Computed values

Calculations on Hg2STe (space group No. 160) ([11-20] axis strained by +1.5%, remaining dimensions unchanged) with DFT (LDA) yield a mean nearest-neighbour distance of 2.595 angstrom, a distance from mercury to the closest atom in its first coordination shell of 2.512 angstrom and a longest center-to-vertex distance in the Hg coordination polyhedron of 2.786 angstrom.
Calculations on In4PAsSb2 (space group No. 8) (ε_biax = +3% in the (001) plane, all other strains zero) with DFT-PBEsol yield a mean nearest-neighbour distance of 2.693 angstrom, a distance from indium to the closest atom in its first coordination shell of 2.600 angstrom and a longest center-to-vertex distance in the In coordination polyhedron of 2.900 angstrom.
Calculations on SbBN2 (space group No. 51) (lattice parameters set to AlBN2 values) with rev-vdW-DF2 yield a mean nearest-neighbour distance of 1.500 angstrom and an avg. NN distance at the Sb site (3 neighbors) of 1.901 angstrom.
Calculations on a sheet of MnI2 (+2% uniaxial strain along a shortest lattice vector, other dimensions held) with DFT-PBEsol yield a mean nearest-neighbour distance of 2.860 angstrom, a thickness excluding van der Waals radii of 3.229 angstrom, a distance from iodine to the closest atom in its first coordination shell of 2.860 angstrom and a longest center-to-vertex distance in the I coordination polyhedron of 2.864 angstrom.
Calculations on Zn5S3Te2 (space group R3m) (-3% uniaxial strain along [11-20], other dimensions held) with DFT-PBEsol yield a mean nearest-neighbour distance of 2.376 angstrom, a distance from zinc to the closest atom in its first coordination shell of 2.283 angstrom and a longest center-to-vertex distance in the Zn coordination polyhedron of 2.606 angstrom.
With DFT-r2SCAN, we obtain for Mg2ZnSe2S (space group Cmc21) (on the lattice of Mg2CdSe2S) a mean nearest-neighbour distance of 2.484 angstrom and an avg. NN distance at the Zn site (4 neighbors) of 2.472 angstrom.
With DFT-PBEsol, we obtain for VCoSi (space group F-43m) (-3% biaxial strain in the (001) plane, other dimensions held) a mean nearest-neighbour distance of 2.275 angstrom, a distance from silicon to the closest atom in its first coordination shell of 2.275 angstrom and a longest center-to-vertex distance in the Si coordination polyhedron of 2.275 angstrom.
Calculations on Mg4ZrTiO8 (space group No. 12) ([001] axis strained by +4.5%, remaining dimensions unchanged) with DFT-PBEsol yield a mean nearest-neighbour distance of 2.014 angstrom, a distance from oxygen to the closest atom in its first coordination shell of 1.942 angstrom and a longest center-to-vertex distance in the O coordination polyhedron of 2.143 angstrom.
With DFT (LDA), we obtain for CrCoAs (space group No. 129) (ε_biax = +4.5% in the (001) plane, all other strains zero) a mean nearest-neighbour distance of 2.383 angstrom, a distance from arsenic to the closest atom in its first coordination shell of 2.369 angstrom and a longest center-to-vertex distance in the As coordination polyhedron of 2.633 angstrom.
With DFT-PBEsol, we obtain for a sheet of Bi2S3 (+3.6% biaxial strain in its plane) a mean nearest-neighbour distance of 2.794 angstrom, a thickness excluding van der Waals radii of 6.314 angstrom, a distance from sulfur to the closest atom in its first coordination shell of 2.746 angstrom and a longest center-to-vertex distance in the S coordination polyhedron of 2.985 angstrom.
Calculations on WMoN2 (space group P3m1) (-4.5% biaxial strain in the (0001) plane, other dimensions held) with DFT-PBEsol yield a mean nearest-neighbour distance of 1.944 angstrom, a distance from nitrogen to the closest atom in its first coordination shell of 1.943 angstrom and a longest center-to-vertex distance in the N coordination polyhedron of 2.021 angstrom.
With DFT-PBE, we obtain for cubic perovskite CsCdF3 (space group Pm-3m) (+3% biaxial strain in the (111) plane, other dimensions held) a mean nearest-neighbour distance of 2.511 angstrom, a distance from cadmium to the closest atom in its first coordination shell of 2.325 angstrom and a longest center-to-vertex distance in the Cd coordination polyhedron of 2.325 angstrom.